Task: estimate the r2SCAN result for N on O's site next to W on In's site in InGaZnO4 (P2/m) (Ga and Zn ordered in rows, charge +2, on the In site with 6 O at 2.17 to 2.23 Å and the O site with 1 Ga at 1.94 Å and 3 In at 2.21 to 2.23 Å) (remark: such values missed their lab check).
Answer: ΔE_B(O 1s) relative to the perfect crystal (initial state, mean of 2 atoms 2.2 Å from the defect centre) 1.32 eV, ΔE_B(O 1s) relative to the perfect crystal (initial state, mean of 2 atoms 2.3 Å from the defect centre) 1.38 eV, initial-state O 1s BE shift vs. pristine bulk (one atom, 3.0 Å from defect center) 0.59 eV, initial-state O 1s BE shift vs. pristine bulk (one atom, 3.2 Å from defect center) 0.51 eV, initial-state O 1s BE shift vs. pristine bulk (one atom, 3.3 Å from defect center) 0.87 eV and ΔE_B(O 1s) relative to the perfect crystal (initial state, mean of 2 atoms 3.4 Å from the defect centre) 0.85 eV